Pb2CoTaO6 in I4mm, tetragonal
functional: DFT-r2SCAN
net moment: 0.40 μB/atom

Re3NiB in P63/mmc
functional: DFT-r2SCAN
net moment: 0.00 μB/atom

Zr2Sn3O10 in C2/m, monoclinic
functional: DFT-r2SCAN
net moment: 0.00 μB/atom

Li4IrN2 in Immm, orthorhombic
functional: DFT-r2SCAN
net moment: 0.03 μB/atom

NaTi2Cl6 in C2/m, monoclinic
functional: r2SCAN+U+rVV10
remark: the magnetic order is undecided
net moment: 0.33 μB/atom

Th2Fe15Al2 in R-3m, rhombohedral
functional: DFT-r2SCAN
net moment: 1.90 μB/atom

Th3ON2Te3 in I4/mmm
functional: r2SCAN+rVV10
net moment: 0.00 μB/atom

CrWCl6 in P-31m
functional: r2SCAN+U
net moment: 0.00 μB/atom